First-principles data

compound & space group & system & functional & mid-gap defect formation energy in the most favourable chemical-potential limit [eV] \\
\hline
Sc2MgO4 & Fd-3m, no. 227 & H in an interstitial position (H_i) & the study of a defect (r²SCAN, against HSE06's band edges) & 1.12 \\
Ge7As6 & C2/m, no. 12 & In replacing Ge (InGe) & the study of a defect (r²SCAN, against HSE06's band edges) & 0.92 \\